Simulation summary

At the DFT (PBEsol) level, trigonal Be2CsF8Na2Rb (No. 143) shows a K0 of 26 GPa.
According to DFT (PBE), the (110) surface of rock-salt BaO (Fm-3m) (7.9 Å film) has an EA of 1.14 eV. Experiment gives BaO (Fm-3m) an electron affinity of 1 eV.
At the vdW-DF-C09 level, monoclinic CuNi(100) surface (No. 12) (4.0 Å thick) (remark: doubtful: it includes the strain energy of another functional's geometry) shows a surface energy per unit area of 2.44 J/m2.
According to DFT (PBE), the (11-20) surface of Ga2PBi (R3m) (6.3 Å film) has an ionisation energy of 4.58 eV.
At the r2SCAN meta-GGA level, monoclinic AlLaO8Ta2 (No. 8) (remark: doubtful) shows a reciprocal of the direction-averaged inverse hole effective mass of 2.858 m0.
At the DFT (PBEsol) level, the (0001) surface of hcp Co (P63/mmc) (7.9 Å film) shows an electronic density of states near the Fermi level (within about 0.2 eV) of 0.814 states/eV per atom, a spin polarisation in the vicinity of the Fermi level of -62.46 % and a highest spin moment of any atom of 1.698 μ_B.
According to DFT (PBE), CoO2Pt delafossite(11-20) surface (5.7 Å thick) has a ⟨dNN⟩ of 1.897 Å, a film thickness measured between the outermost atomic centers of 4.257 Å and a shortest interatomic distance of 1.860 Å.
According to DFT (PBEsol), the (110) surface of PtNiGa2 (P4/mmm) (6.4 Å film) has an E_vac − EF of 4.78 eV.
According to r2SCAN meta-GGA, cubic BeCuIrLi(110) surface (No. 216) (9.8 Å thick) has an electronic density of states near the Fermi level (within about 0.2 eV) of 0.306 states/eV per atom.
At the DFT (PBEsol) level, alpha-N3Na(100) surface (17.7 Å thick) shows an EA of 1.51 eV.
According to r²SCAN+rVV10, monoclinic Cl4MnZn (No. 12) (remark: doubtful: it includes the strain energy of another functional's geometry) has a ΔEf of -1.54 eV per atom.
At the MACE-MPA-0 (machine-learned potential) level, tetragonal Ba3In2O12SrTa2 (No. 107) (remark: doubtful: the cell and its end members may not have kept one structure) shows a ΔH_mix relative to Ba2InTaO6 (P4/mmm) and Sr2InTaO6 (P4/mmm) of -0.624 meV per atom.